Calculations on tetragonal CrB with revTPSS yield a density of states within about 0.2 eV of the Fermi energy of 0.510 states/eV per atom.

Calculations on TiSSe in P3m1, trigonal with LDA yield a density of states within about 0.2 eV of the Fermi energy of 0.274 states/eV per atom and an avg. Fermi velocity vF of 3.935 10⁵ m/s.